DFT results

potassium pyrosulphate in C2/c; r²SCAN; shear elastic modulus: 12.7 GPa; Young's modulus (Y): 32.9 GPa; Poisson's ratio σ: 0.30; density: 2.58 g/cm^3; hydrostatic bulk modulus: 25.7 GPa; elastic anisotropy index Aᵁ: 1.7; vs measured: density 2.512 g/cm³ (298 K)
C10H8Cl2N2OPb in C2; r²SCAN+rVV10; lead 6p occupation number per atom: 1.0; barycentre of the filled part of the Pb 6p band referenced to the valence band edge E_v: -2.67 eV; carbon 2p occupation number per atom: 2.8; barycentre of the filled part of the C 2p band referenced to the valence band edge E_v: -5.18 eV; oxygen 2p occupation number per atom: 4.5; barycentre of the filled part of the O 2p band referenced to the valence band edge E_v: -2.94 eV
Ag6Cu3F14 in P1; r²SCAN+U; calculated width of the forbidden gap in the insulating spin sub-band: 2.35 eV
AlH2Cl3 in Cmcm; r²SCAN+SOC; spin splitting of the valence band: 0.00 meV; spin-splitting coefficient α_VB: 0.00 eV Å; magnitude of the conduction-band spin splitting: 0.00 meV; SOC-induced spin-splitting parameter α (conduction band): 0.00 eV Å
La3Cu9In2 in Immm; r²SCAN; real dielectric function ε_1(633 nm): -8.2; imaginary permittivity ε″ at 633 nm: 17
Cr(SeO3)2 in P21/c; r²SCAN+U shifted to the HSE06 gap; calculated blueshift of the absorption onset from the bandgap: 0.09 eV; photon energy at which the direct absorption coefficient reaches 10 μm⁻¹: 2.17 eV; direct absorption coefficient at 589 nm: 6.4 per μm; ideal solar conversion efficiency of a 0.5 micron thick PV cell without phonon-assisted absorption: 21.1 %
Ag2CuP4O12 in C2/c; r²SCAN+U; V_zz at the Ag nucleus: 11.4 ×10²¹ V/m²; electric field gradient asymmetry η at the silver nucleus: 0.36; V_zz at the Cu nucleus: -19.9 ×10²¹ V/m²; electric field gradient asymmetry η at the copper nucleus: 0.04; absolute value of the nuclear quadrupole coupling constant of copper: 106 MHz; highest NQR transition frequency for Cu: 53.0 MHz
C18H11BrCl2N2O in P-1; r²SCAN+rVV10; carbon 2p occupation number per atom: 2.6; barycentre of the filled part of the C 2p band referenced to the valence band edge E_v: -5.74 eV; hydrogen 1s occupation number per atom: 0.6; barycentre of the filled part of the H 1s band referenced to the valence band edge E_v: -6.94 eV; oxygen 2p occupation number per atom: 3.9; barycentre of the filled part of the O 2p band referenced to the valence band edge E_v: -6.19 eV
Mg4Au2In5 in P2/m; r²SCAN; ε_2 at 3 eV excluding the intraband (Drude) term: 6.9; ε_2 at 5 eV excluding the intraband (Drude) term: 1.9
CaAl3 in P63/mmc; r²SCAN; Ca 3d partial density of states at the Fermi level per eV per Ca atom: 0.38; Al 3p partial density of states at the Fermi level per eV per Al atom: 0.30
Co3Ni4Pd in C2/m; r²SCAN; stiffness matrix element C11: 347 GPa; stiffness matrix element C12: 156 GPa; stiffness matrix element C13: 132 GPa; stiffness matrix element C22: 241 GPa; stiffness matrix element C23: 195 GPa; stiffness matrix element C33: 322 GPa
BaGa2O4 in Ama2; r²SCAN; rate of change of the band gap with pressure: 24.4 meV/GPa; calculated slope of E_g versus the natural logarithm of volume: -1.97 eV; calculated volume deformation potential of the minimum direct band gap: -1.97 eV; hydrostatic bulk modulus: 80.8 GPa
TiPd9Te2 in P4/mmm; HSE; calculated band gap: 0.00 eV
disilicon hexabromide in C2/m; r²SCAN+rVV10 shifted to the HSE06 gap; static refractive index n(0): 1.84; high-frequency dielectric constant: 3.40; refractive index n (λ = 589 nm): 1.88; birefringence in the long-wavelength limit: 0.114; birefringence Δn at 589 nm: 0.121; reciprocal dispersive power: 29
Co5NiGa6 in Cmmm; r²SCAN; Drude plasma frequency: 4.54 eV; square root of the mean-square Fermi velocity: 6.20 ×10⁵ m/s; ρ_0λ product: 15.5 ×10⁻¹⁶ Ω m²; smallest principal plasma frequency: 2.99 eV; largest principal plasma frequency: 5.35 eV; resistivity–mean free path product along the best axis: 10.8 ×10⁻¹⁶ Ω m²
MgBeS2 in Cm; r²SCAN; electron m* at 3° relative to the a–b plane normal: 0.45 m_e; electron effective mass along b: 0.46 m_e; electron effective mass in a direction tilted 3 degrees from the a axis: 0.54 m_e